First-principles data

crystal & space group & system & theory & remark & result \\
\hline
antipolar Pbca phase of Hf₀.₅Zr₀.₅O₂ with La substituted on 6.25% of the cation sites and 1.56% of the O sites vacant for charge compensation & - & clamped to the polar phase's (111) plane at +1% biaxial strain, in its own lowest orientation, one quasi-random Hf15Zr15La2O63 cell & r2SCAN+rVV10 & - & effective coordination number of O 3.3; average bond length of O 2.150 angstrom \\
reduced-density amorphous InGaZnO₄ (ρ = 5.53 g cm⁻³) & - & In atom (with a share of the trapped electrons; neighbours O at 2.13, 2.23 and 2.30 Å; nearest metal Zn at 2.82 Å; 4.48 Å from the defect) at interstitial H (charge -1; as a hydroxyl; nearest metals Zn at 2.3 Å, Zn at 2.4 Å, Ga at 3.0 Å, In at 3.0 Å and Zn at 3.0 Å) & r2SCAN ΔSCF & not checked against measurements; a learned potential made the glass; metals trap two of the electrons, and in HSE06 such forms are almost never as stable as charge +1; includes a lasting rearrangement of the glass; without the cell's charged background, about 0.2 eV higher per unit of positive charge & ΔE_B(In 3d) with respect to the pristine-film In average -0.45 eV \\
gas-phase dissociative electron attachment e⁻ + BMe(NMe3) → B(NMe3) + CH3⁻ & - & - & B2GP-PLYP-D3(BJ)//ωB97X-D3(BJ) & not checked against measurements & thermochemical threshold at 0 K 3.52 eV \\
bixbyite In₂O₃(111) with 3.4 bridging OH nm⁻², after F substitution of 2.3 OH nm⁻² & - & reaction OH(surface) + 1/2 F2(g) → F(surface) + 1/2 O2(g) + 1/2 H2(g), 1.78 nm² cell & RPBE//r2SCAN+rVV10 & not checked against measurements & mean reaction energy between zero coverage and this coverage -0.77 eV \\
ZrO₂ in space group Pca2₁ (No. 29) & - & (101) film at +1% biaxial strain & r2SCAN+rVV10 & - & average QTAIM atomic charge of Zr 2.69 e; average QTAIM atomic charge of O -1.35 e \\
a-SiO₂ with 4.1 surface OH sites per nm² & - & etch step (*O)3SiF + PF5(g) → (*O)2SiF2 + *OPF4 (PF5 breaking the Si-O back bond), at the Si that starts bonded to F at 1.56, O at 1.61, O at 1.62 and O at 1.63 Å, whose 1.61 Å bond breaks, 1.45 nm² cell & HSE06-D3(BJ)//r2SCAN+rVV10 with a ωB97M-V cluster correction & not checked against measurements; one patch of a glass that a learned potential made; one site of one small amorphous model; the surface is metastable, as it has a lower form & adsorption energy ΔE_ads of the unreacted species (more negative = more strongly bound) -0.70 eV; reaction energy ΔE_r (product relative to isolated reactants) -0.14 eV \\
reaction Mo(CH2CHCH2)Cp(CO)* → Mo(CH2CHCH2)(CO)* + (Cp)* on Mo(110) & - & - & harmonic transition-state theory on RPBE//rev-vdW-DF2 & DFT didn't follow the whole path & log10 of the forward rate constant in s⁻¹ at 200 °C 1.8; log10 of the forward rate constant in s⁻¹ at 300 °C 3.8; log10 of the forward rate constant in s⁻¹ at 400 °C 5.2; common logarithm of the rate constant of the back reaction in s⁻¹ per site, at 300 °C and unit coverages 0.8 \\
bare β-Si3N4(0001) & - & Cl atom (bonded to Hf, and to Si of the surface; one of 3 alike) of intact adsorbed HfCl4, coverage 0.67 per nm² & r2SCAN ΔSCF on r2SCAN+rVV10 geometries & its lab check passed, but had no case like this; the surface is metastable, as it has a lower form; partly dissociated, with a bond stretched by over 18% & E_B(Cl 2p3/2) (adsorbate-free surface E_vac = 0, calibrated to one experimental line) 205.33 eV \\
monoclinic HfO₂ & P2₁/c, monoclinic & Mo_Hf, charge +1, spin 1/2, about C1 symmetry, nucleus: Mo with 7 O at 1.89 to 2.26 Å, part of the defect and with the most spin & HSE06 & transition-metal guests' couplings missed their lab check; the orbital term is left out, and may be large & isotropic ⁹⁵Mo hyperfine coupling a 86.8 MHz; axial ⁹⁵Mo hyperfine coupling b (A∥ = a + 2b) -36.0 MHz \\
zb-AlN supercell with Ca substituted at 18.8% of the cation positions and 6.25% of the N positions emptied to compensate & - & stress-free, one quasi-random Al39Ca9N45 cell & r2SCAN+rVV10 & - & average QTAIM atomic charge of Al 2.47 e; average QTAIM atomic charge of Ca 1.42 e; average QTAIM atomic charge of N -2.42 e \\
clean hexagonal La₂O₃(0001) surface & - & reaction LaCl3* + PEt3(g) → LaCl3(PEt3)* at a top La atom (originally bonded to 6 O), 1.20 nm² cell & ωB97M-V//r2SCAN+rVV10 & not checked against measurements; a state may be metastable & reaction energy of ligand uptake -0.61 eV \\
gas-phase dissociation RuEt(CO)⁺ (rearranged) → RuEt⁺ (rearranged) + CO & - & - & ωB97M-V//ωB97X-D3(BJ) & not checked against measurements; unsure, as CCSD(T) disagrees; a ground state's spin is unsure & fragmentation energy at 0 K 1.77 eV \\
C & Fd-3m & Sb on C's site, net spin 0 μB at charge +1 and 1 μB at charge 0 & DD-r2SCAN & such values missed their lab check & vertical optical emission energy, conduction band to defect, charge +1 before capture 0.19 eV; E_opt (vertical), electron photoionization to the conduction band from charge 0 0.54 eV; vertical emission energy for recombination of a valence band hole with the defect in charge state 0 5.04 eV; vertical photoionisation energy for hole release from charge state +1 5.39 eV \\
AlN(101̄0) with all Al on-top sites singly occupied by NH₂ and all N on-top sites by H & - & band of the rock of CH3 bonded to Si (the highest in wavenumber of 3 such; 3 modes per cell) at the reacting site after the step N-H* + SiMe3(NMe2) → N-SiMe3* + HNMe2, 0.9 nm² cell & r2SCAN+rVV10 & not checked against measurements; the product may have lower forms & integrated IR absorption intensity per cell, polarised along the surface normal 13 km/mol \\
N on O's site in a stack of monoclinic HfO2(001) between Ti3AlC(001) electrodes & - & 4.6 Å from the electrode's outer plane at interface 1, in the monoclinic HfO2, at a site bonded to 3 Hf, 7.5×10¹³ per cm² & LAK & one site in one model; far spins add noise; not checked against measurements & E_form (E_F = electrode Fermi level, μ referenced to molecular N₂ and O₂) 2.68 eV \\
neutral Ba atom interacting with a neutral Hg atom in vacuum & - & lowest electronic state found, spin-unrestricted & scalar-relativistic CCSD(T) & less sure, as one determinant describes the pair poorly; unlike r2SCAN's & twice the total spin projection (2S_z) at 0.8 Å 4 \\
NaCl-type AlN with 8.33% Ca and 8.33% Si substitution on the cation sublattice & - & stress-free, one quasi-random Al40Ca4Si4N48 cell & r2SCAN+rVV10 & - & effective coordination number of N 5.7; average bond length of N 2.031 angstrom \\
gaseous WCl4(NH2)⁺ & - & singlet, cation of: amidotetrachlorotungsten & ωB97X-D3(BJ) & - & ∠(Cl–W–N)_max 120 ° \\
the gas-phase ion-pair formation e⁻ + SiBr2I2 → SiBr2I⁺ + I⁻ + e⁻ & - & - & r2SCAN-D4//ωB97X-D3(BJ) & not checked against measurements & thermochemical threshold at 0 K 7.32 eV \\
reaction Rh(MeCp)* → Rh* + (MeCp)* on Rh(211) & - & - & r2SCAN+rVV10//rev-vdW-DF2 & this method puts whole depositions too far uphill; the slab's lower magnetic state isn't used & surface reaction energy ΔE, each adsorbate in its own cell 0.14 eV \\
neutral Al atom interacting with a neutral Cu atom in vacuum & - & lowest electronic state found, head-on collision, by centre-of-mass energy & scalar-relativistic LDA & not checked against measurements & closest-approach distance at 1000 eV 0.4506 angstrom; closest-approach distance at 3000 eV 0.2991 angstrom \\
OSG (SiCOH) with one methyl group per Si atom (modeled as Si₂₂C₂₂O₃₃H₆₆) & - & reaction Si-O + H2 → Si-H + H-O of one molecule with one Si-O bond, at one 1.63 Å bond picked for a low product, with the attacked Si bonded to 3 O and 1 C, and the leaving O to 2 Si at an angle of 135° to the bond & PBE0-D3(BJ) on r2SCAN+rVV10 geometries & the same calculation in r2SCAN+rVV10 missed its lab check on reaction energies; the glass is a bond-switching model & overall reaction energy from the free gas molecule and guest-free glass to the product (negative if downhill) 0.71 eV \\
initially bare Ag(100), after adsorbing 9.0 Br per nm² & - & reaction Br(g) → Br(surface), 1.33 nm² cell & rev-vdW-DF2//r2SCAN+rVV10 & r2SCAN+rVV10 missed its lab check; a rebuilt layer, which a real surface needn't reach & mean reaction energy between zero coverage and this coverage -2.55 eV \\
dissociative electron attachment to gas-phase IrHCl₃ yielding Cl⁻ and IrHCl₂ & - & - & CCSD(T)//ωB97X-D3(BJ) & not checked against measurements & thermochemical threshold at 0 K -1.22 eV \\
hexagonal 2H-WSe₂ (P63/mmc) with W sites 3.12% occupied by Ta (5.0×10²⁰ dopants/cm³) & - & bulk layered crystal, periodic array of neutral dopants, at the undoped r2SCAN+rVV10 lattice, site symmetry -6m2 & r2SCAN+rVV10 & not checked against measurements & average first-shell distance around tantalum 2.565 angstrom; off-centre displacement of tantalum 0.00 angstrom; average bond length of the replaced host atom before doping 2.533 angstrom \\
zincblende BP & F4̄3m, cubic & As_B, neutral & PBEsol & rough, as its electronic state depends on the k-points & As self-force constant along the softest principal axis 17.6 eV/Å²; middle eigenvalue of the on-site force-constant matrix of As 17.6 eV/Å²; on-site force constant of As along the stiffest direction 18.3 eV/Å² \\
P at the Rh/TaN coincidence phase boundary, (111) plane of Rh against the N-terminated (0001) plane of WC-type TaN & - & most stable site, one solute atom per 1.00 nm², matched at 16:13 surface cells, rotated by 13.9°, TaN strained by 1.5% and 1.5% & r2SCAN & an idealized interface, with no sites tried inside the TaN & r_min(P–Rh) measured from the solute 2.27 angstrom; r_min(P–N) measured from the solute 2.86 angstrom; Bader partial charge of the P impurity atom 0.20 e; P solute Voronoi volume 12.5 Å3 \\
NiSi(010) slab with one P atom substituted at the Si site 3.3 Å below its Ni/Si-terminated surface & - & axes b < a < c & rev-vdW-DF2 & - & perpendicular height of phosphorus measured from the outermost atoms of the clean surface -3.31 angstrom; off-center displacement of P 0.04 angstrom; closest phosphorus–nickel contact distance 2.22 angstrom; closest phosphorus–silicon contact distance 2.68 angstrom; QTAIM charge of P -0.23 e; Δr_max (host atoms) 0.08 angstrom \\
AlTiN₂ & I4₁/amd, tetragonal & diffusion of the Mn_N-V_N complex, an ordered alloy & PBEsol on r2SCAN geometries & not checked against measurements & vacancy–solute binding energy, positive for attraction 0.66 eV \\
wurtzite Al0.75Sc0.25N with Ti on 12.5% of the cation sites and compensating vacancies on 4.17% of the cation sites & - & stress-free, one quasi-random Al28Sc12Ti6N48 cell & LDA & - & ε_⊥^S (static, E ⊥ c) 11.13; low-frequency dielectric constant for E ∥ c, clamped cell 30.20 \\
CCHCHCHC* → CCHCHCC* + H* on Ir(211) & - & - & harmonic transition-state theory on rev-vdW-DF2 & this method missed its lab check on barriers & log10 of the forward rate constant in s⁻¹ at 200 °C 5.9; log10 of the forward rate constant in s⁻¹ at 300 °C 7.2; log10 of the forward rate constant in s⁻¹ at 400 °C 8.1; common logarithm of the rate constant of the back reaction in s⁻¹ per site, at 300 °C and unit coverages 6.1 \\
amorphous NbN & - & without spin & r2SCAN & a learned potential made the glass & ⟨q_Bader(N)⟩ -1.64 e; ⟨q_Bader(Nb)⟩ 1.64 e \\